Calculations on an ordered monolayer of the thiol C11H24OS (R-SH → RS* + H*, R = 11-hydroxyundecyl, H* on a surface anion) on pristine (110) surface of rutile SnO2 (2.33 molecules per nm², 1 per cell) with BEEF-vdW on rev-vdW-DF2 geometries (remark: not checked against measurements; sensitive to the slab's thickness) yield a reaction energy per molecule relative to the uncoated surface and gas-phase molecules (negative = favorable) of -2.26 eV.
Calculations on an O vacancy near the interface of SiO2 on Si(110) (0.7 Å into the amorphous SiO2 from interface 1, total charge 0, reaction: Si-Si + H2 → Si-H + H-Si) with r2SCAN+rVV10 + transition-state theory with a kT/h prefactor (remark: one path at one site in one model; may include a change elsewhere in the stack; not checked against measurements) yield a log10 kf (kf in s⁻¹, ZPE-corrected) at 125 °C of -6.4, a log10 kf (kf in s⁻¹, ZPE-corrected) at 400 °C of 1.7, a decadic logarithm of the ZPVE-corrected rate constant of the reverse reaction in s⁻¹ at 125 °C of -15.4 and a decadic logarithm of the ZPVE-corrected rate constant of the reverse reaction in s⁻¹ at 400 °C of -3.6.
With PBEsol, we obtain for As randomly substituted for Al in aluminium [Fm-3m, no. 225] (12.0 per 100 lattice sites) a D_calc of 3.28 g/cm3 and a (V − V_perfect)/V_perfect at equal number of lattice sites (uncertainty ≥ 0.5 pp) of 2.4 %.
With DD-r2SCAN, we obtain for the Y(Zr) defect in hafnium zirconate [Pc, no. 7] (net spin 1 μB at charge 0 and 0 μB at charge -1) (remark: the same atoms are lower as another defect; such values missed their lab check) an accepting-mode phonon energy ħΩ for charge state 0, along the 0/-1 configuration coordinate of 28 meV, a ΔE_rel at q = -1, initial geometry q = 0 of 1.34 eV, a S (q = -1, from the q = 0 geometry) of 38, an accepting-mode phonon energy ħΩ for charge state -1, along the 0/-1 configuration coordinate of 30 meV and an emission bandwidth at 0 K for electron capture by a center of charge 0 of 0.56 eV.
Calculations on the Au(i) defect in hexagonal gallium mononitride (charge 0, spin 1/2, about C1 symmetry, nucleus: Ga with 2 N at 1.90 to 1.91 Å, 1 Au at 2.29 Å and 3 Ga at 2.50 to 2.72 Å, part of the defect and with the most spin) with HSE06 (remark: the isotropic part lacks core polarization) yield an isotropic hf interaction constant a of ⁶⁹Ga of 2982 MHz and a b(⁶⁹Ga) (axial hf term, A∥ = a + 2b) of 91.4 MHz.
With DD-PBE0 on HSE06 geometries, we obtain for Ge(Zr)-Nb(Zr) in monoclinic zirconium(IV) oxide [P21/c, no. 14] (charge -2, spin 1/2, about C1 symmetry, nucleus: O with 1 Ge at 2.02 Å, 1 Zr at 2.05 Å and 1 Nb at 2.06 Å, 2.06 Å from the atom with the most spin) an a_iso(¹⁷O) of 3.64 MHz, a ¹⁷O anisotropic hfi parameter (A∥ − a)/2 of -3.82 MHz, a ¹⁷O quadrupolar coupling constant CQ of 2.28 MHz and a spin density integrated over the atom's Voronoi cell of 0.035 electrons.
With CCSD(T)//ωB97X-D3(BJ), we obtain for the gas-phase dissociative ionization e⁻ + HfH(NMe2)2 → HfH(NMe2) + NMe2⁺ (rearranged) + 2 e⁻ (remark: not checked against measurements; the spin-orbit correction may lower a closed shell slightly too much) a thermochemical threshold at 0 K of 9.67 eV.
Calculations on the reaction Al(CH3CH(CH2)CH3)3I* → Al(CH3CH(CH2)CH3)3* + I* on Al/Cu-terminated θ-CuAl2(101) with optB88-vdW//rev-vdW-DF2 (remark: the same calculation in rev-vdW-DF2 missed its lab check; no saddle was found on the path) yield a ΔE_max of the proposed path vs. adsorbed reactant of 0.12 eV.
Calculations on a freestanding nanowire (growth direction [100], diameter 0.43 nm) of tantalum(III) nitride [Fm-3m, no. 225] (6 atoms per repeat, as Ta3N3) with r²SCAN yield a density of states at the Fermi level of 0.578 states/(eV atom).
Calculations on the Tc(Al) defect in alpha-aluminum(III) oxide [R-3c, no. 167] (charge +1, spin 3/2, about C3 symmetry, nucleus: O with 3 Al at 1.88 to 2.05 Å and 1 Tc at 2.00 Å, 2.0 Å from the atom with the most spin, mean of 3 alike) with PBEsol on HSE06 geometries yield an a_iso(¹⁷O) of -0.66 MHz, a ¹⁷O anisotropic hfi parameter (A∥ − a)/2 of 2.08 MHz, a ¹⁷O quadrupolar coupling constant CQ of 2.55 MHz and a spin density integrated over the atom's Voronoi cell of 0.078 electrons.
With r2SCAN + T-matrix and Boltzmann transport, we obtain for the Au(Si) defect in zinc-blende GeSi (ordered model, charge +1, no free-carrier scattering) (remark: this method missed its lab check on dopants that give free carriers; rough, as it's largely extrapolated to long waves; rough, as its electronic state depends on the k-points; the real, disordered material conducts heat much less well; sensitive to a small gap between the defect's levels) a lattice thermal conductivity (LTC) with 1 × 10^21 defects/cm^3 at T = 300 K of 4.12 W/mK.
With LAK on r2SCAN geometries, we obtain for an O atom (bonded to 3 In and 1 Ga; 2.69 Å from the defect) at an O vacancy holding two H (charge +2; as one H on metal and a hydroxyl; the missing O was bonded to 2 In and 1 Ga; nearest metals Ga at 1.8 Å, In at 2.3 Å, In at 2.9 Å, In at 3.7 Å and Ga at 3.7 Å) in amorphous In-Ga-O with In:Ga = 1:1 (remark: such values missed their lab check; a learned potential made the glass) a ¹⁷O C_Q of 2.54 MHz.
With BEEF-vdW on rev-vdW-DF2 geometries, we obtain for an ordered monolayer of the alkyne C6H10 (R-C≡CH → RCC* + ½ H2, R = butyl) on bare (110) surface of NiAl (4.33 molecules per nm², 1 per cell) (remark: this kind of calculation missed its lab check; such changes were mostly too negative) a work function change upon coating of -1.29 eV.
Calculations on the Co(B) defect in boron nitride [F-43m, no. 216] (charge +1, spin 1/2, about Cs symmetry, nucleus: B with 4 N at 1.55 to 1.56 Å, 2.64 Å from the atom with the most spin, mean of 2 alike) with r2SCAN on HSE06 geometries yield a ¹¹B quadrupolar coupling constant CQ of 0.39 MHz and a spin density integrated over the atom's Voronoi cell of 0.006 electrons.
Calculations on an N atom (bonded to 2 C and Hf; accepting an H bond from N; one of 4 alike) of intact adsorbed Hf(NMe2)4 on amorphous Si2N2O terminated with 1.7 NH2, 3.4 OH and 3.4 NH per nm² (coverage 0.85 per nm²) with HSE06 ΔSCF on r2SCAN+rVV10 geometries (remark: not checked against measurements; one small patch, and a learned potential made the glass; the surface is metastable, as it has a lower form) yield a N 1s CLS vs. the N site with one Hf and 2 C as bonded neighbours in gas-phase TDMAHf of -0.44 eV.
With HSE06-D3(BJ)//r2SCAN+rVV10, we obtain for the reaction SiH2Br2(g) → SiH2Br* + Br* (dissociative adsorption) at the two atoms of one dimer (bare Ge and bare Ge) on otherwise H-covered Ge(001)-2×1 (2.56 nm² cell) (remark: not checked against measurements) an adsorption energy of the reactant before it reacts (negative values mean binding) of -0.62 eV and an energy change on going from the separated reactants to the product of -1.99 eV.